Calculated properties

Formula & Case & Method & Closest ruthenium–oxygen distance, charge state +5 [angstrom] & Closest ruthenium–oxygen distance, charge state +4 [angstrom] & Closest ruthenium–oxygen distance, charge state +3 [angstrom] & Closest ruthenium–oxygen distance, charge state +2 [angstrom] & Closest ruthenium–oxygen distance, charge state +1 [angstrom] & Closest ruthenium–oxygen distance, charge state 0 [angstrom] \\
\hline
zircon-type ZrSiO$_{4}$ & interstitial Ru atom & DD-RSH-CAM & 1.77 & 1.92 & 1.98 & 2.03 & 2.03 & 2.01 \\